Computed values

compound  symmetry  case  functional  remark  result
Sc2AlN3  C2/m  (001) surface, 17.7 Å film  DFT-PBE  -  electron affinity 2.92 eV
In₃As₂Sb(11-20) slab  P3m1  4.4 Å thick film  DFT-PBE  -  electron affinity 3.40 eV
Hf2Zr2CN2  R3m  neutral Hf vacancy (6-fold site), 28-atom cell  DFT-PBEsol  -  average displacement of first-nearest-neighbor atoms away from the defect site 0.098 angstrom; largest displacement of a host atom 0.108 angstrom
GeBiSbTe₄  R3m  isolated sheet, 1 layer thick  DFT-PBEsol  -  valence band maximum below the vacuum level 5.11 eV
GaAl₂As₃  -  film with its surfaces parallel to the (010) planes, ~12 Å thick ({110} of the parent cubic lattice), outermost As replaced by Sb  PW91  -  electron affinity 4.03 eV
PtNi₆(100) slab  C2/m  9.9 Å thick film  DFT (LDA)  -  ⟨dNN⟩ 2.400 angstrom; film thickness t from the outermost nuclear positions 9.133 angstrom; shortest interatomic distance 2.368 angstrom
InGa₂Sn₃  I-4m2  -  DFT-PBEsol  doubtful: it includes the strain energy of another functional's geometry  GaSn–InSn mixing energy (I-4m2 endmembers as reference) 14.34 meV per atom
tetragonal hafnia(100) slab  -  5.3 Å thick film  DFT-PBE  doubtful: it includes the strain energy of another functional's geometry  E_surf 1.73 J/m2